Calculated properties

MgMn2Zn3S2Se4 (Cm), on the lattice of MgZn3Cd2S2Se4 by r2SCAN => mean distance to the nearest neighbour 2.459 Å, mean distance from the Mn site to its 4 nearest neighbours 2.541 Å
SiO2 (P21/c) by HSE06 => calculated band gap 7.47 eV; vs observed: SiO2 (amorphous, fused silica): band gap = 9.0 eV (298 K)
tetragonal Mo5Si3, -0.75% [110] uniaxial strain by r2SCAN => mean transverse strain 0.205 %
ordered Ba2Al0.5In0.5SnAs (Pm) by PBEsol => lattice constant a 8.018 Å, lattice constant b 4.675 Å, lattice constant c 9.794 Å, density 5.069 g/cm³, mean distance to the nearest neighbour 2.812 Å, β of the conventional cell 105.8 °
Cd2PbK2Te4 (C2/m) by HSE06 => mean distance from the Pb site to its 10 nearest neighbours 3.506 Å
Sr2AgLiTe2F2 (P-4m2) by PBEsol => elastic Debye temperature 249.5 K
sigma-AlTa2, under biaxial strain of +2.4% in the (110) plane by N12 => calculated band gap 0.00 eV; vs observed: unstrained AlTa2 (P42/mnm): band gap = 0 eV (metallic, no gap)
AgIrLa (Imma) by MS-PBEl => calculated band gap 0.00 eV